Simulation summary

Formula  Symmetry  Theory  Result
americium platinum boride (AmPt₆B₂)  No. 191  r²SCAN  product of resistivity and electron mean free path along the least favourable axis 20.5 ×10⁻¹⁶ Ω m²
rubidium cadmium bromide (Rb₄Cd₃Br₁₀)  No. 139  r2SCAN+rVV10  basal-plane hole effective mass 1.7 m_0; mh* (∥ c) 34 m_0
Y6GeP2Se3  C2/m  r²SCAN  plasma frequency 4.01 eV; rms band velocity at the Fermi level 7.20 ×10⁵ m/s; product of electrical resistivity ρ and carrier mean free path λ 22.8 ×10⁻¹⁶ Ω m²; minimum unscreened plasma frequency 3.59 eV; maximum plasma energy ħω_p 4.25 eV; ρ × λ (best axis) 20.2 ×10⁻¹⁶ Ω m²
rubidium praseodymium holmium selenide (Rb₄PrHo₃Se₈)  No. 166  r2SCAN+rVV10  electron effective mass 0.55 m_0
magnesium cobalt rhodium carbide (MgCoRh₂C)  No. 123  r²SCAN  ε1 at 633 nm -5.8; imaginary part of the dielectric function at 633 nm 27
La6Ge2Bi  Immm  r²SCAN  mean Bader basin volume V_Bader of La 30.3 Å3; mean Bader basin volume V_Bader of Ge 29.9 Å3; mean Bader basin volume V_Bader of Bi 45.5 Å3
indium plutonium sulfide (In₃PuS₆)  No. 11  r²SCAN  ⟨q_Bader⟩(In) 1.44 e; ⟨q_Bader⟩(Pu) 1.84 e; ⟨q_Bader⟩(S) -1.03 e
lithium thallium manganese fluoride (LiTl₂MnF₆)  No. 139  r2SCAN+U  ⟨q_Bader⟩(Li) 0.93 e; ⟨q_Bader⟩(Tl) 0.89 e; ⟨q_Bader⟩(Mn) 2.03 e; ⟨q_Bader⟩(F) -0.79 e
potassium indium phosphide (K₃In₂P₃)  No. 63  r2SCAN+rVV10  elastic constant C11 42.8 GPa; elastic constant C12 22.0 GPa; elastic constant C13 12.2 GPa; elastic constant C22 43.0 GPa; elastic constant C23 17.4 GPa; elastic constant C33 55.7 GPa
vanadium oxide (V₂O₅)  No. 62  r2SCAN+rVV10  conduction-band effective mass along b 1.9 m_0; electron effective mass me* along the a direction 3.8 m_0; electron mass parallel to the c-axis 34 m_0
Sn₃Se₂Cl₂  No. 12  r2SCAN+rVV10  mean atomic volume 28.4 Å³ per atom
Sc-Zr-Al compound Sc₂ZrAl₆  No. 191  r²SCAN  mean Bader basin volume V_Bader of Sc 12.1 Å3; mean Bader basin volume V_Bader of Zr 16.6 Å3; mean Bader basin volume V_Bader of Al 20.3 Å3
molybdenum manganese silicide (Mo₂Mn₃Si)  No. 194  r²SCAN  Mo 4d partial density of states at the Fermi level per eV per Mo atom 0.88; Mn 3d partial density of states at the Fermi level per eV per Mn atom 0.74; Si 3p partial density of states at the Fermi level per eV per Si atom 0.14
CaNi4Bi12  Im-3  r2SCAN+rVV10  elastic constant C11 123 GPa; elastic constant C12 45.2 GPa; elastic constant C44 17.0 GPa
Cs2NaLi3Sb2  Pm  r2SCAN+rVV10 shifted to the HSE06 gap  static index of refraction (electronic only) 2.50; ε_inf 6.25; RI at 589 nm 3.13; long-wavelength Δn 0.061; birefringence at 589 nm 0.452; absorption threshold for vertical transitions at α = 1 μm⁻¹ 1.79 eV
C₂H₁₄F₂Fe₂N₂O₁₀S₂  No. 2  r2SCAN+U+rVV10  N 2p electron count per atom (filled states) 3.7; occupied N 2p band centre relative to the VBM -8.77 eV; H 1s electron count per atom (filled states) 0.5; occupied H 1s band centre relative to the VBM -7.93 eV; Fe 3d electron count per atom (filled states) 6.2; occupied Fe 3d band centre relative to the VBM -3.14 eV